HfSe2, sheet, two layers, turned 180°, Se over Se by PBE+D3(BJ) => electron affinity χ 5.51 eV
indium(II) sulfide, ultrathin sheet, two layers, parallel, S over S by HSE06@PBE => electron affinity χ 4.39 eV
gallium monoselenide, ultrathin sheet, two layers, turned 180°, Se over a hollow by r2SCAN meta-GGA => electron affinity χ 3.76 eV
Sb2SSeTe, ultrathin sheet, two layers, parallel, Te over S by PBE+D3(BJ) (remark: doubtful) => electron affinity χ 5.63 eV
Bi2Te2S, ultrathin sheet, two layers, parallel, Te over Te by PBE+D3(BJ) => electron affinity χ 4.43 eV
SnBiSbTe4, ultrathin sheet, two layers, parallel, Te over Sb by HSE06@PBE (remark: doubtful) => electron affinity χ 4.11 eV
Y2Te2Se, ultrathin sheet by r²SCAN+D3(BJ)-ATM => electron affinity χ 4.83 eV
stannic sulfide, ultrathin sheet, two layers, turned 180°, S over S by HSEsol => electron affinity χ 5.16 eV
MoSeTe, ultrathin sheet, two layers, turned 180°, Se over Mo by PBE+D3(BJ) (remark: doubtful) => electron affinity χ 3.42 eV
AsSbSe2Te, sheet, two layers, turned 180°, Se over Se by HSE03 (remark: doubtful) => electron affinity χ 4.75 eV
Bi2SeTe2, ultrathin sheet, two layers, parallel, Te over Bi by PBE+D3(BJ) => electron affinity χ 4.49 eV
moly disulfide, ultrathin sheet, two layers, parallel, S over a hollow by r²SCAN+rVV10 (remark: doubtful) => electron affinity χ 4.24 eV
InSbSe2Te, ultrathin sheet, two layers, parallel, Te over a deeper Se by r2SCAN meta-GGA (remark: doubtful) => electron affinity χ 5.76 eV
InSbTe3, ultrathin sheet, two layers, turned 180°, Te over a deeper Te by r2SCAN meta-GGA (remark: doubtful) => electron affinity χ 4.57 eV
WS2, sheet, two layers, turned 180°, S over a hollow by optB88-vdW => electron affinity χ 4.16 eV
molybdenum(IV) telluride, ultrathin sheet by GGA-PBE => electron affinity χ 3.74 eV
ZrSSe, sheet, two layers, turned 180°, S over Zr by r²SCAN+rVV10 (remark: doubtful) => electron affinity χ 5.31 eV
zirconium disulphide, ultrathin sheet, two layers, parallel, S over Zr by GGA-PBE => electron affinity χ 5.55 eV
Cd2AsI, sheet, two layers, parallel, I over a hollow by rSCAN (remark: doubtful) => electron affinity χ 4.11 eV
BiSbTe3, ultrathin sheet, two layers, parallel, Te over Te by PBE+D3(BJ) (remark: doubtful) => electron affinity χ 4.24 eV
CdCl2, sheet, two layers, parallel, Cl over a deeper Cl by PBEsol+D3 => electron affinity χ 4.39 eV
Sb2Se2Te, ultrathin sheet, two layers, turned 180°, Se over Te by PBE+D3 (remark: doubtful) => electron affinity χ 3.92 eV
NiClBr, ultrathin sheet, two layers, parallel, Cl over Ni by MS2 (remark: doubtful) => electron affinity χ 4.34 eV
HgGeSe2, sheet, two layers, parallel, Se over Se by rev-vdW-DF2 (remark: doubtful: the smearing may have much effect on the result) => electron affinity χ 5.57 eV
Si3H, ultrathin sheet by PBE0@PBE => electron affinity χ 3.13 eV
ordered In0.5Ga0.5S, ultrathin sheet by DFT-LDA (remark: doubtful) => electron affinity χ 4.76 eV
dibismuth tritelluride, ultrathin sheet, two layers, turned 180°, Te over Te by PBE+D3(BJ) => electron affinity χ 4.31 eV
WSeTe, ultrathin sheet, two layers, turned 180°, Se over Te by r²SCAN+rVV10 (remark: doubtful) => electron affinity χ 3.35 eV
GaS, sheet by r²SCAN+D3(BJ) => electron affinity χ 3.73 eV
CdInAlS4, ultrathin sheet, two layers, parallel, S over S by RPBE+D3 (remark: doubtful) => electron affinity χ 3.93 eV
BiSbSTe2, ultrathin sheet, two layers, turned 180°, Te over Te by DFT-LDA (remark: doubtful) => electron affinity χ 5.80 eV
ordered AlSe0.5S0.5, ultrathin sheet, two layers, turned 180°, Se over S by r²SCAN+D4 => electron affinity χ 4.01 eV